At the r2SCAN+rVV10 level, tetragonal K2FeGeTe4 (space group I-42m) shows a largest atomic spin magnetic moment of 3.513 μB. According to rVV10, a sheet of triclinic CuV2F12 (space group P-1) (2L) has a largest atomic spin magnetic moment of 0.729 μB. At the r²SCAN level, PbFCl-type NdSF (remark: doubtful: the cell isn't fully relaxed) shows a largest atomic spin magnetic moment of 2.976 μB. According to optPBE-vdW, a neutral Fe vacancy (V_Fe) (site 1 of 3) in tetragonal Sr4RuFe3O12 (space group P4/mmm) (simulation box of 40 atoms) has a largest atomic spin magnetic moment of 2.652 μB. According to HSE, Mo-site Sc (Sc_Mo) (5-fold site) in triclinic TlMo2O2Cl7 (space group P-1) (substituted fraction x = 1/8) (remark: doubtful: the result may have an error that comes from the set-up or the analysis) has a largest atomic spin magnetic moment of 0.754 μB. According to HSE, trigonal samarium oxysulfide (Sm2O2S) (space group P-3m1) has a largest atomic spin magnetic moment of 4.900 μB. According to r2SCAN+rVV10, antifluorite Li6CoO4 has a largest atomic spin magnetic moment of 2.473 μB. At the PBEsol+SOC level, tetragonal KGdTe4 (space group P4/nbm) shows a largest atomic spin magnetic moment of 6.708 μB and a maximum absolute local orbital moment of 0.122 μB. According to GGA-PBEsol, orthorhombic LaCrS3 (space group Pnma) has a largest atomic spin magnetic moment of 2.722 μB. According to GGA-PBEsol, tetragonal Ba2NiN2(001) surface (space group I4/mmm) (18.9 Å thick layer) has a largest atomic spin magnetic moment of 0.942 μB. According to r2SCAN+rVV10, the (100) surface of Rb2AgVSe4 (space group Fddd) (7.4 Å film) has a largest atomic spin magnetic moment of 2.136 μB. At the r2SCAN+rVV10 level, monoclinic Na2CoSnO4 (space group P2/m) shows a largest atomic spin magnetic moment of 2.632 μB.